[SevenNet-l3i5 (machine-learned potential)] Ga₆P₂As₃Sb (Cm, #8), +2.25% shear strain between [100] and [010]: energy relative to the unstrained cell = 0.972 meV/atom, shear stress = 0.591 GPa
[WC] CrMoN₂ (P-3m1, #164), P-3m1 order with 62% unlike pairs (remark: doubtful): theoretical band gap = 0.00 eV
[LDA (VWN)] Fe₉CoPtPd (Pm, #6): density of states within about 0.4 eV of the Fermi level = 0.952 states/eV per atom, spin polarisation near the Fermi level = -34.88 %, largest spin moment on one atom = 2.704 μB
[PBE] Ti₃Ni₃SiGe₂ (P-62m, #189): volume = 13.7 Å³ per atom